Calculated properties

KInBr4 (Pnna, no. 52), H_i center / r2SCAN+rVV10 with HSE06 band edges / (+/−) defect level above the top of the valence band 2.65 eV / (+/−) defect level below the bottom of the conduction band 1.45 eV
NaBaP3O9 (P212121, no. 19), H_i center / DD-RSH-CAM / (+/−) defect level above the top of the valence band 6.21 eV / (+/−) defect level below the bottom of the conduction band 4.23 eV
4H-SiC (P63mc), As on Si's site next to P on Si's site / HSE / (2+/0) defect level above the top of the valence band 2.81 eV / (2+/0) defect level below the bottom of the conduction band 0.33 eV
SiSe2 (I4/mcm), Mn on Si's site / HSE / (0/−) defect level above the top of the valence band 0.79 eV / (0/−) defect level below the bottom of the conduction band 1.71 eV / (−/2−) defect level above the top of the valence band 2.19 eV / (−/2−) defect level below the bottom of the conduction band 0.31 eV
BaHfN2 (P4/nmm, no. 129), O_N center, site 2c at 0.25 0.25 0.68 / HSE / (+/0) defect level above the top of the valence band 2.29 eV / (+/0) defect level below the bottom of the conduction band 0.00 eV
AlN, nearest-neighbor Ca_Al–Li_Al pair / PBE0 (remark: the host may rearrange around Ca_Al–Li_Al(+2); the host may rearrange around Ca_Al–Li_Al(+1)) / (2+/+) defect level above the top of the valence band 0.47 eV
Ta2O3(TeO3)2 (P21/c, no. 14), Ta_Te center, site 4e at 0.46 0.06 0.83 / HSE / (+/0) defect level above the top of the valence band 3.19 eV / (+/0) defect level below the bottom of the conduction band 1.48 eV / (2−/3−) defect level above the top of the valence band 4.08 eV / (2−/3−) defect level below the bottom of the conduction band 0.60 eV
ordered SiSe0.5S1.5 (Cm, no. 8), V_S center, site 2a at 0.89 0 0.1 / HSE / (0/−) defect level above the top of the valence band 3.33 eV / (0/−) defect level below the bottom of the conduction band 0.16 eV
tetragonal PbTeO3, Pb_i center / r2SCAN with HSE06 band edges (remark: further charges may be stable) / (−/2−) defect level above the top of the valence band 3.40 eV / (−/2−) defect level below the bottom of the conduction band 0.42 eV
Na2Se3 (Pnma, no. 62), P_Se center, site 4c at 0.38 0.25 0.2 / HSE / (+/0) defect level above the top of the valence band 0.09 eV / (+/0) defect level below the bottom of the conduction band 1.31 eV / (0/−) defect level above the top of the valence band 1.27 eV / (0/−) defect level below the bottom of the conduction band 0.12 eV
cubic Hf3N4 (I-43d), Hf vacancy / r2SCAN with HSE06 band edges / (2+/4−) defect level above the top of the valence band 0.32 eV / (2+/4−) defect level below the bottom of the conduction band 1.63 eV
lithiowodginite (LiTa3O8), Mg_Li center / r2SCAN with HSE06 band edges (remark: further charges may be stable) / (+/0) defect level above the top of the valence band 4.68 eV / (+/0) defect level below the bottom of the conduction band 0.26 eV